At the EAM (force field) level, CoPdNi6 (P-6m2, #187) (remark: without LO-TO splitting) shows a highest-frequency Γ mode without LO–TO splitting of 294 1/cm.
At the PBEsol level, LiHg2TlO4 (I-42m, #121) (remark: without LO-TO splitting) shows a highest-frequency Γ mode without LO–TO splitting of 472 1/cm.
According to r2SCAN, ordered Cs1.5K0.5PdH2 (Amm2, #38) (remark: without LO-TO splitting) has a highest-frequency Γ mode without LO–TO splitting of 1705 1/cm.
According to SevenNet-0 (machine-learned potential), SrCuOF (P4/nmm) (remark: without LO-TO splitting) has a highest-frequency Γ mode without LO–TO splitting of 373 1/cm.